First-principles data

At the PET-OMat-S (machine-learned potential) level, AsCu₂PSi₂Zr₂ (P4mm) shows a bulk modulus B0 of 130 GPa.

At the hybrid DFT (HSE06) level, BeIn2SnAs2P2 (C2) (at 2 GPa) (remark: without LO-TO splitting) shows a top zone-centre optical mode of 559 1/cm.

According to AM05, AsTeY (P4/nmm) (at 3 GPa) has a DOS within ~0.2 eV of EF of 0.336 states/eV per atom.

At the MS-PBEl level, ordered Ba₀.₅Ca₀.₅ (Pm-3m) shows a DOS within ~0.2 eV of EF of 1.732 states/eV per atom and an average band velocity magnitude at EF of 2.404 10⁵ m/s.

According to RS-DDH, AsClO (P4/nmm) (on the lattice of SbOCl) has a calculated band gap of 2.26 eV.

At the HISS level, PtGaGe (F-43m) shows a lowest zone-centre optic mode frequency (negative when imaginary) of 161.4 1/cm.

According to DFT (LDA), MgPb₂S₅Sn₂ (R3m) has a DOS within ~0.2 eV of EF of 0.022 states/eV per atom.

At the evGW0@PBEsol level, ordered Mg₀.₃₇₅Zn₀.₆₂₅O (P3m1) shows a calculated band gap of 3.32 eV.

According to mBEEF, Al₄Cu₂IrPt (Cmm2) has a formation energy of -0.74 eV/atom.

At the DFT (r2SCAN) level, PtRh (P4/nmm) shows a V/N of 14.5 A^3/atom.

At the hybrid DFT (HSE06) level, BaS₂ (I4/mcm) shows a calculated min. direct gap of 2.672 eV.

According to DFT (r2SCAN), C15 Laves phase TaV₂ has a formation energy of -0.12 eV/atom.

According to DFT (LDA), AlN₂Ti₃ (P6₃/mmc) (remark: doubtful: it includes the strain energy of another functional's geometry) has a formation energy of -1.73 eV/atom.

According to LAK, RhTi₃ (Fm-3m) (remark: not the ground state; doubtful: the cells may be in different spin or electronic states, so their differences needn't come from the stated change) has a net magnetic moment μ of 0.76 μB/atom.

At the DFT-PBEsol level, L12 Pd₃Ti (+2% biaxial strain in the (001) plane, other dimensions held) shows a DOS within ~0.2 eV of EF of 0.625 states/eV per atom, an average band velocity magnitude at EF of 1.936 10⁵ m/s, a total energy per atom referenced to zero strain of 15.61 meV atom⁻¹ and a direction-averaged in-plane stress σip (positive for tension) of 8.219 GPa.

According to PET-OMat-S (machine-learned potential), SiZr₂ (I4/mcm) has a lowest zone-centre optic mode frequency (negative when imaginary) of 138.8 1/cm.